Q: What does r2SCAN and HSE06 give for AgZrGe2O7 in C2 (remark: has imaginary modes)?
A: The ion-clamped dielectric constant is 4.30, the refr. index is 2.07, the birefringence Δn is 0.273, the R (below Eg) is 0.122, the electronic dipole polarizability is 18.3 Å³ per formula unit and the wavenumber of the highest-lying longitudinal polar phonon is 941 1/cm.

Task: estimate the hybrid DFT (HSE06) result for Ag2GeS3 in Cc.
Answer: ion-clamped dielectric constant 6.38, refr. index 2.53, birefringence Δn 0.088, R (below Eg) 0.187 and electronic dipole polarizability 20.4 Å³ per formula unit

Task: estimate the hybrid DFT (HSE06) result for Sr2LaInTe4 in P2/m.
Answer: ion-clamped dielectric constant 7.46, refr. index 2.73, birefringence Δn 0.208, R (below Eg) 0.215 and electronic dipole polarizability 47.6 Å³ per formula unit

Q: What does hybrid DFT (HSE06) give for Ba2YbTaO6 in Fm-3m?
A: The ion-clamped dielectric constant is 4.11, the refr. index is 2.03, the birefringence Δn is 0.000, the R (below Eg) is 0.115 and the electronic dipole polarizability is 18.0 Å³ per formula unit.

Q: What does DFT (r2SCAN) give for Ca2AlRhO5 in Cmc2_1?
A: The ion-clamped dielectric constant is 4.70, the ionic contribution to the dielectric constant is 8.33, the refr. index is 2.17, the birefringence Δn is 0.331, the R (below Eg) is 0.136 and the electronic dipole polarizability is 13.5 Å³ per formula unit.

Q: What does hybrid DFT (HSE06) give for GaVF4 in C2/c?
A: The ion-clamped dielectric constant is 3.19, the refr. index is 1.79, the birefringence Δn is 0.052, the R (below Eg) is 0.080 and the electronic dipole polarizability is 8.35 Å³ per formula unit.

Task: estimate the r2SCAN+U and HSE06 result for SrMoF5 in C2/c.
Answer: ion-clamped dielectric constant 2.13, ionic contribution to the dielectric constant 2.96, refr. index 1.46, birefringence Δn 0.012, R (below Eg) 0.035 and electronic dipole polarizability 8.02 Å³ per formula unit

Task: estimate the r2SCAN+U and HSE06 result for BaCaCoO4 in P21/m (remark: has imaginary modes).
Answer: ion-clamped dielectric constant 3.76, refr. index 1.94, birefringence Δn 0.081, R (below Eg) 0.102, electronic dipole polarizability 12.7 Å³ per formula unit and wavenumber of the highest-lying longitudinal polar phonon 782 1/cm

Q: What does r2SCAN and r2SCAN+rVV10 give for LiNO2·H2O in P2_1/c?
A: The ion-clamped dielectric constant is 2.20, the ionic contribution to the dielectric constant is 1.80, the refr. index is 1.48, the birefringence Δn is 0.196, the R (below Eg) is 0.038 and the electronic dipole polarizability is 4.68 Å³ per formula unit.

Q: What does hybrid DFT (HSE06) give for ZnAlVO4 in Imma?
A: The ion-clamped dielectric constant is 3.80, the refr. index is 1.95, the birefringence Δn is 0.124, the R (below Eg) is 0.104 and the electronic dipole polarizability is 8.11 Å³ per formula unit.

Task: estimate the hybrid DFT (HSE06) result for layered LiNbO2.
Answer: ion-clamped dielectric constant 8.16, refr. index 2.86, birefringence Δn 1.354, R (below Eg) 0.232 and electronic dipole polarizability 6.41 Å³ per formula unit

Q: What does hybrid DFT (HSE06) give for BaSrSn2Se4 in P2/m?
A: The ion-clamped dielectric constant is 8.17, the refr. index is 2.86, the birefringence Δn is 0.243, the R (below Eg) is 0.232 and the electronic dipole polarizability is 40.9 Å³ per formula unit.

Task: estimate the r2SCAN+U and HSE06 result for Bi2NiAlO6 in R3.
Answer: ion-clamped dielectric constant 7.45, ionic contribution to the dielectric constant 23.3, refr. index 2.73, birefringence Δn 0.384, R (below Eg) 0.215 and electronic dipole polarizability 19.2 Å³ per formula unit

Task: estimate the r2SCAN and r2SCAN+rVV10 result for Bi2TeSe2 in R3m.
Answer: ion-clamped dielectric constant 18.0, ionic contribution to the dielectric constant 43.1, refr. index 4.24, birefringence Δn 0.929, R (below Eg) 0.383 and electronic dipole polarizability 31.4 Å³ per formula unit

Task: estimate the DFT (r2SCAN) result for TiTe3O8 in Ia-3.
Answer: ion-clamped dielectric constant 5.12, ionic contribution to the dielectric constant 59.4, refr. index 2.26, birefringence Δn 0.000, R (below Eg) 0.150 and electronic dipole polarizability 23.4 Å³ per formula unit
Measurements on it find a refractive index of 2.34 (winstanleyite, at 589 nm).

Task: estimate the r2SCAN and r2SCAN+rVV10 result for FeC6N6H4 in P2_1/c.
Answer: ion-clamped dielectric constant 2.78, ionic contribution to the dielectric constant 1.92, refr. index 1.67, birefringence Δn 0.061, R (below Eg) 0.062 and electronic dipole polarizability 19.6 Å³ per formula unit